Within DFT-r2SCAN, Cs$_2$ZnCl$_2$F$_3$ (Cmmm) is found to have a density of states within about 0.4 eV of the Fermi energy of 0.335 states/eV per atom.
$\mathrm{V_{Hf}}^{0}$ in Hf$_6$N$_2$O (P$\bar{3}$1m) (supercell size: 27 atoms, reference: pure elements) was studied in SevenNet-l3i5 (machine-learned potential), where its E$_{form}$ equals 1.62 eV.